According to PBE+rVV10L, C15 Ir₂Y has a density of states within about 0.2 eV of the Fermi level of 0.606 states/eV per atom.
According to CHGNet 0.3.0+D3(BJ) (machine-learned potential), CdI2-type HfSe₂ (+3% equibiaxial strain in (0001)) (remark: without LO-TO splitting) has a highest zone-center phonon frequency of 208 cm⁻¹.